First-principles data

Rh (single atom) / free-standing pristine 1L 1T-PtS2 by RPBE on r²SCAN+rVV10 geometries (remark: not checked against measurements; may not be converged; a trap on the path costs more to leave) => energy barrier for passing through the monolayer from the landing site 2.34 eV
Pb adatom (single atom) on defect-free freestanding graphene by rev-vdW-DF2 on r²SCAN+rVV10 geometries (remark: not checked against measurements) => energy barrier for passing through the monolayer from the landing site 12.59 eV
one Co atom on free-standing monolayer 1H-WSe2 with one Se vacancy in the upper face by rev-vdW-DF2 on r²SCAN+rVV10 geometries (remark: not checked against measurements) => activation energy for passing through the sheet from above, starting from the landing site 2.65 eV, energy barrier for penetration through the sheet from below, measured from the landing site 0.77 eV
one Pd atom on free-standing pristine graphene by HSE06+rVV10 on r²SCAN+rVV10 geometries (remark: not checked against measurements) => energy barrier for passing through the monolayer from the landing site 11.33 eV
one Ir atom on free-standing graphene with a divacancy rebuilt as three pentagons and three heptagons by RPBE on r²SCAN+rVV10 geometries (remark: not checked against measurements) => energy barrier for passing through the monolayer from the landing site 2.07 eV
one In atom on free-standing monolayer h-BN with a six-atom hole (one ring) by r²SCAN+rVV10 (remark: not checked against measurements; the atom falls into the opening, which then holds it; leaving the opening costs more) => energy barrier for passing through the monolayer from the landing site 0.00 eV
one Mo adatom on freestanding perfect h-BN monolayer with the in-plane lattice expanded by 2% biaxially by RPBE on r²SCAN+rVV10 geometries (remark: not checked against measurements; assumes that the spin changes freely) => energy barrier for passing through the monolayer from the landing site 5.06 eV
Se/SiO2 (one atom on a pristine free-standing hexagonal bilayer) by RPBE-D3(0) on r²SCAN+rVV10 geometries (remark: r2SCAN+rVV10 missed the one such barrier measured; the atom probably desorbs more easily than it passes; partly strain, at r2SCAN+rVV10's lattice constant) => energy barrier for passing through the sheet from the landing site 1.47 eV
Ni (single atom) / free-standing pristine 1L 1T-HfS2 by r²SCAN+rVV10 (remark: not checked against measurements) => energy barrier for passing through the monolayer from the landing site 2.61 eV
isolated Fe adatom on free-standing graphene containing a Stone-Wales defect by rev-vdW-DF2 on r²SCAN+rVV10 geometries (remark: not checked against measurements; assumes that the spin changes freely) => energy barrier for passing through the monolayer from the landing site 2.22 eV
Re single atom + V_S(top) + V_S(bottom), same column, in free-standing 1H-WS2 monolayer by RPBE on r²SCAN+rVV10 geometries (remark: not checked against measurements; assumes that the spin changes freely; leaving the opening costs more) => energy barrier for passing through the monolayer from the landing site 3.12 eV
one Au atom on defective free-standing monolayer 1H-MoS2 (a single V_S in the upper face) under 2% biaxial tension by r²SCAN+rVV10 (remark: not checked against measurements) => activation energy for passing through the sheet from above, starting from the landing site 5.28 eV, energy barrier for penetration through the sheet from below, measured from the landing site 3.12 eV